We ran r2SCAN on rubidium palladium hydride (Rb3PdH5) [P4/mbm] and found that its average QTAIM charge of Rb is 0.80 e, its average QTAIM charge of Pd is -0.07 e and its average QTAIM charge of H is -0.46 e.
We ran r2SCAN+U on Sr2YFe2GaO7 [Cc] and found that its volume per atom is 13.9 Å³/atom.